Calculated properties

r2SCAN meta-GGA run on Ta5Si3B (space group P6_3/mcm) finished: V/N = 14.5 Å^3/atom